Calculated properties

Within revPBE, Ba2InNbO6 (space group P4/mmm) (+1% (001) biaxial strain) is found to have an energy relative to the unstrained cell of 2.318 meV/atom and a mean in-plane stress, positive in tension of 2.566 GPa.

Within DFT (PBEsol), CoMg2 (space group P-3m1) is found to have a density of states within about 0.2 eV of the Fermi level of 0.810 states/eV per atom, a mean Fermi velocity of 3.157 10⁵ m/s, a spin polarisation near the Fermi level of -52.38 % and a largest spin moment on one atom of 1.337 μB.